First-principles data

At the TASK level, near-interface C_O plus F in an a-Al2O3/a-InGaZnO4 stack (at a depth of 2.8 Å in amorphous InGaZnO4 from interface 1) (remark: one site in one model; includes a wider rearrangement of the stack; an unsure charge correction; the same calculation in HSE06 missed its lab check) shows a (+4/+3) charge transition level above the VBM of amorphous InGaZnO4 of 1.08 eV.

At the TASK level, oxygen-vacancy–nitrogen complex near the amorphous SiO2/amorphous InGaZnO4 interface (model no. 2) (at a depth of 0.5 Å in amorphous InGaZnO4 from interface 1) (remark: one site in one model; a metastable level in HSE06; the glass itself may hold the carrier; includes a wider rearrangement of the stack; the same calculation in HSE06 missed its lab check) shows a (+2/+1) charge transition level above the VBM of amorphous InGaZnO4 of 0.57 eV.

According to TASK, V_O + 2 H near the a-HfO2/a-InGaZnO4 interface (at a depth of 2.4 Å in amorphous InGaZnO4 from interface 1) (remark: one site in one model; the glass itself may hold the carrier; the passivant doesn't stay bonded at the defect; includes a wider rearrangement of the stack; the same calculation in HSE06 missed its lab check) has a (+4/+2) charge transition level above the VBM of amorphous InGaZnO4 of 2.14 eV.